{"formula": "Al4Sb3As", "sg": "Pm-3m", "xc": "OFR2", "remark": "doubtful: the cell and its end members may not have kept one structure", "enthalpy of mixing ΔH_mix from the Fm-3m end members AlAs and AlSb [meV per atom]": 45.42}